Simulation summary

| Compound | Case | Method | Remark | Band velocity relative to the undoped band's (corrected for the array's band folding, conduction band, at the level that one electron per dopant would reach) | Spectral weight kept by the unfolded band (conduction band, at the level that one electron per dopant would reach) [%] | Share of the band on S (conduction band, at the level that one electron per dopant would reach) [%] | Share of the band on the replaced atom before doping (conduction band, at the level that one electron per dopant would reach) [%] |
|---|---|---|---|---|---|---|---|
| In₂O₃:S (Ia-3, 4.17% of O sites, [S] = 1.9×10²¹ cm⁻³) | non-SOC calculation, ordered array of neutral impurities, host at its undoped r2SCAN lattice constants | TASK on r²SCAN geometries | not checked against measurements | 0.99 | 95 | 2.6 | 1.9 |